1. Al3Cu4 (No. 160): HSE06 calculated energy gap 0.00 eV [measured: Al3Cu4 (monoclinic): band gap = 0 eV (metallic, no gap)]
2. ordered WS1.5Te0.5, Se_S (site 2 of 3) in a sheet, 16.7% Se doping: WC (remark: doubtful) E_vac − E_VBM 5.89 eV